Computed values

CCSD(T)//ωB97X-D3(BJ) gives gaseous TeMe(vinyl) (name: methyl(vinyl)tellurium) (remark: not checked against measurements) a vertical IP of 7.82 eV and an adiabatic ionisation potential (AIP) of 7.77 eV. B2GP-PLYP-D3(BJ)//ωB97X-D3(BJ) gives gaseous SnMeEt (name: ethyl(methyl)tin) (remark: not checked against measurements) a vertical IP of 7.83 eV, an adiabatic ionisation potential (AIP) of 7.49 eV, an E(neutral) − E(anion) with both at the neutral equilibrium geometry of 0.65 eV, an AEA of 0.75 eV and an anion vertical electron detachment energy (VEDE) of 0.78 eV. PBE0-D3(BJ)//ωB97X-D3(BJ) predicts that gaseous Cu(OAc)2 (name: bis(acetato)copper) (remark: not checked against measurements) has a vertical IP of 9.51 eV, an adiabatic ionisation potential (AIP) of 8.98 eV and an E(neutral) − E(anion) with both at the neutral equilibrium geometry of 0.87 eV. ωB97M-V//ωB97X-D3(BJ) gives gaseous RuBr(CO)4 (name: bromotetracarbonylruthenium) (remark: not checked against measurements) a vertical IP of 7.81 eV, an adiabatic ionisation potential (AIP) of 7.50 eV, an E(neutral) − E(anion) with both at the neutral equilibrium geometry of 2.12 eV, an AEA of 2.67 eV and an anion vertical electron detachment energy (VEDE) of 3.74 eV. B2GP-PLYP-D3(BJ)//ωB97X-D3(BJ) gives gaseous HOCl (name: hypochlorous acid) (remark: not checked against measurements) a vertical IP of 11.12 eV, an adiabatic ionisation potential (AIP) of 10.95 eV, an adiabatic EA (anion relaxes to weakly associated fragments) of 2.06 eV and a VDE (anion optimizes to a loose complex of fragments) of 4.38 eV. r2SCAN-D4//ωB97X-D3(BJ) predicts that gaseous SiF2(NCO) (name: difluoro(isocyanato)silicon) (remark: not checked against measurements) has a vertical IP of 9.77 eV, an adiabatic ionisation potential (AIP) of 8.41 eV, an E(neutral) − E(anion) with both at the neutral equilibrium geometry of 1.46 eV, an AEA of 2.32 eV and an anion vertical electron detachment energy (VEDE) of 3.17 eV. r2SCAN-D4//ωB97X-D3(BJ) gives gaseous Hf(OMe)3 (name: trimethoxohafnium) (remark: not checked against measurements) a vertical IP of 6.34 eV, an adiabatic ionisation potential (AIP) of 5.99 eV, an E(neutral) − E(anion) with both at the neutral equilibrium geometry of 0.19 eV, an AEA of 0.22 eV and an anion vertical electron detachment energy (VEDE) of 0.26 eV. PBE0-D3(BJ)//ωB97X-D3(BJ) gives gaseous Mo(NtBu)2(NH2)2 (name: diamidobis(tert-butylimido)molybdenum) (remark: not checked against measurements) a vertical IP of 7.69 eV, an adiabatic ionisation potential (AIP) of 7.21 eV, an AEA of 0.29 eV and an anion vertical electron detachment energy (VEDE) of 1.58 eV.